DFT results

[PET-MAD-S 1.6+D3(BJ) (machine-learned potential)] FrLuSe₂ (R-3m, #166): shear modulus (Hill average) = 21.40 GPa, Young's modulus (Hill average) = 53.43 GPa, elastic constant C11 = 69.10 GPa, elastic constant C12 = 18.12 GPa, elastic constant C13 = 17.89 GPa, elastic constant C33 = 73.08 GPa
[Stillinger-Weber (force field)] ordered ZnS₀.₄Se₀.₂Te₀.₄ (R3m, #160): shear modulus (Hill average) = 35.39 GPa, Young's modulus (Hill average) = 94.49 GPa, elastic constant C11 = 169.2 GPa, elastic constant C12 = 84.65 GPa, elastic constant C13 = 61.44 GPa, elastic constant C33 = 123.9 GPa
[SevenNet-0 (machine-learned potential)] PtPdNi₂ (R-3m, #166): shear modulus (Hill average) = 61.57 GPa, Young's modulus (Hill average) = 168.0 GPa, elastic constant C11 = 314.0 GPa, elastic constant C12 = 152.6 GPa, elastic constant C13 = 137.3 GPa, elastic constant C33 = 375.9 GPa
[MACE-MPA-0 (machine-learned potential)] Ta₂IrRu₅Si₄ (I4/mmm, #139): shear modulus (Hill average) = 95.57 GPa, Young's modulus (Hill average) = 257.9 GPa, highest zone-centre vibration of the computed cell = 394.9 cm⁻¹, energy of mixing from TaRu3Si2 and TaIr3Si2 in the P4/mmm structure = 5.151 meV/atom, Poisson's ratio (Hill average) = 0.349, longitudinal speed of sound in a polycrystal = 5.926 km/s
[MACE-MPA-0 (machine-learned potential)] MgMn₂Rh₃ (P4/mmm, #123): shear modulus (Hill average) = 73.25 GPa, Young's modulus (Hill average) = 189.6 GPa, elastic constant C11 = 228.9 GPa, elastic constant C12 = 113.8 GPa, elastic constant C13 = 120.2 GPa, elastic constant C33 = 217.4 GPa
[PET-MAD-S 1.6 (machine-learned potential)] Cu₂SiS₂Se (Imm2, #44): shear modulus (Hill average) = 32.28 GPa, Young's modulus (Hill average) = 84.81 GPa, Poisson's ratio (Hill average) = 0.314, longitudinal speed of sound in a polycrystal = 5.169 km/s, transverse speed of sound in a polycrystal = 2.692 km/s, elastic Debye temperature = 338.9 K
[PET-OMAD-S (machine-learned potential)] Sr3Mg2 (P4/mmm): shear modulus (Hill average) = 10.67 GPa, Young's modulus (Hill average) = 26.40 GPa, elastic constant C11 = 26.69 GPa, elastic constant C12 = 11.01 GPa, elastic constant C13 = 13.19 GPa, elastic constant C33 = 22.28 GPa
[SevenNet-0 (machine-learned potential)] Pt4Ni3Sn (I4/mmm): shear modulus (Hill average) = 53.12 GPa, Young's modulus (Hill average) = 146.3 GPa, elastic constant C11 = 253.3 GPa, elastic constant C12 = 164.3 GPa, elastic constant C13 = 177.5 GPa, elastic constant C33 = 241.6 GPa
[PET-OMat-S (machine-learned potential)] SrIrCoO₆ (P312, #149): shear modulus (Hill average) = 40.81 GPa, Young's modulus (Hill average) = 107.0 GPa, elastic constant C11 = 198.5 GPa, elastic constant C12 = 101.4 GPa, elastic constant C13 = 52.31 GPa, elastic constant C33 = 104.7 GPa
[DFT-PBEsol] MgNbRuAl (F-43m, #216): shear modulus (Hill average) = 71.52 GPa, Young's modulus (Hill average) = 187.4 GPa, elastic constant C11 = 216.0 GPa, elastic constant C12 = 138.2 GPa, elastic constant C44 = 107.5 GPa
[PET-OMat-S (machine-learned potential)] Hf₃AuN (Pm-3m, #221): shear modulus (Hill average) = 74.94 GPa, Young's modulus (Hill average) = 196.2 GPa, elastic constant C11 = 300.1 GPa, elastic constant C12 = 106.8 GPa, elastic constant C44 = 63.16 GPa, Poisson's ratio (Hill average) = 0.309
[PET-OMat-S (machine-learned potential)] CrRhPt₄ (Cm, #8): shear modulus (Hill average) = 73.31 GPa, Young's modulus (Hill average) = 197.3 GPa, highest zone-centre vibration of the computed cell = 232.2 cm⁻¹, Poisson's ratio (Hill average) = 0.346, longitudinal speed of sound in a polycrystal = 4.221 km/s, transverse speed of sound in a polycrystal = 2.049 km/s
[DFT-PBEsol] YAgSe₂ (P-42₁m, #113): shear modulus (Hill average) = 28.50 GPa, Young's modulus (Hill average) = 73.44 GPa, elastic constant C11 = 92.26 GPa, elastic constant C12 = 43.05 GPa
[PET-OMAD-S (machine-learned potential)] magnesium telluride (MgTe) (Cmc2₁, #36): shear modulus (Hill average) = 11.45 GPa, Young's modulus (Hill average) = 31.09 GPa, Poisson's ratio (Hill average) = 0.357, longitudinal speed of sound in a polycrystal = 3.694 km/s, transverse speed of sound in a polycrystal = 1.740 km/s, elastic Debye temperature = 181.1 K
[PET-MAD-S 1.6 (machine-learned potential)] La₆PdPt₃Ge₄ (C2, #5): shear modulus (Hill average) = 22.42 GPa, Young's modulus (Hill average) = 59.73 GPa, highest zone-centre vibration of the computed cell = 202.0 cm⁻¹, energy of mixing from La3Pd2Ge2 and La3Pt2Ge2 in the Immm structure = 0.501 meV/atom, Poisson's ratio (Hill average) = 0.332, longitudinal speed of sound in a polycrystal = 3.239 km/s
[MACE-MPA-0 (machine-learned potential)] ordered CuZn₁.₅Hg₀.₅BSe₄ (C2, #5): shear modulus (Hill average) = 24.92 GPa, Young's modulus (Hill average) = 66.44 GPa, highest zone-centre vibration of the computed cell = 510.8 cm⁻¹, energy of mixing from CuHg2BSe4 and CuZn2BSe4 in the I-4 structure = 1.917 meV/atom, Poisson's ratio (Hill average) = 0.333, longitudinal speed of sound in a polycrystal = 4.160 km/s
[SevenNet-0 (machine-learned potential)] ordered NbW₂.₅Mo₂.₅ (C2/m, #12): shear modulus (Hill average) = 35.70 GPa, Young's modulus (Hill average) = 102.6 GPa, Poisson's ratio (Hill average) = 0.437
[MACE-MPA-0 (machine-learned potential)] Ni2PdSi4 (Cm): shear modulus (Hill average) = 45.41 GPa, Young's modulus (Hill average) = 122.8 GPa, highest zone-centre vibration of the computed cell = 374.9 cm⁻¹, energy of mixing from Pd3Si4 and Ni3Si4 in the C2/m structure = 41.68 meV/atom, Poisson's ratio (Hill average) = 0.352, longitudinal speed of sound in a polycrystal = 5.903 km/s
[DFT-r2SCAN] Mn₄CoTe₆ (R-3, #148) (remark: doubtful): shear modulus (Hill average) = 19.90 GPa, Young's modulus (Hill average) = 53.02 GPa, elastic constant C11 = 85.20 GPa, elastic constant C12 = 39.12 GPa, elastic constant C13 = 40.76 GPa, elastic constant C33 = 65.51 GPa
[vdW-DF-cx] KHI₂ (I4/mcm, #140): shear modulus (Hill average) = 5.76 GPa, Young's modulus (Hill average) = 14.86 GPa, elastic constant C11 = 25.27 GPa, elastic constant C12 = 12.51 GPa, elastic constant C13 = 6.34 GPa, elastic constant C33 = 13.50 GPa
[PET-OMAD-S (machine-learned potential)] Cs4Tl4Te4SeS (P-1): shear modulus (Hill average) = 3.32 GPa, Young's modulus (Hill average) = 9.25 GPa, highest zone-centre vibration of the computed cell = 199.8 cm⁻¹, Poisson's ratio (Hill average) = 0.395, longitudinal speed of sound in a polycrystal = 1.842 km/s, transverse speed of sound in a polycrystal = 0.768 km/s
[SevenNet-l3i5 (machine-learned potential)] Ti₄Fe₅Al (P4/mmm, #123): shear modulus (Hill average) = 73.98 GPa, Young's modulus (Hill average) = 198.9 GPa, elastic constant C11 = 343.0 GPa, elastic constant C12 = 147.7 GPa, elastic constant C13 = 142.2 GPa, elastic constant C33 = 364.4 GPa
[MACE-MPA-0 (machine-learned potential)] ScHfTi₆ (Amm2, #38): shear modulus (Hill average) = 40.11 GPa, Young's modulus (Hill average) = 107.5 GPa, highest zone-centre vibration of the computed cell = 192.3 cm⁻¹, Poisson's ratio (Hill average) = 0.339, longitudinal speed of sound in a polycrystal = 5.361 km/s, transverse speed of sound in a polycrystal = 2.644 km/s
[SevenNet-0 (machine-learned potential)] TaMoRu₅Co (I4mm, #107): shear modulus (Hill average) = 35.99 GPa, Young's modulus (Hill average) = 103.2 GPa, highest zone-centre vibration of the computed cell = 209.3 cm⁻¹, energy of mixing from Ta2Ru5Co and Mo2Ru5Co in the P4/mmm structure = 14.17 meV/atom, Poisson's ratio (Hill average) = 0.434, longitudinal speed of sound in a polycrystal = 5.028 km/s